Computed values

At the DFT (r2SCAN) level, a Ba2Cd(HPO4)2(H2PO4)2(011) slab (space group P21/c) (outermost layer BaHO2, subsurface HO) shows a computed Eg(surface) of 5.13 eV.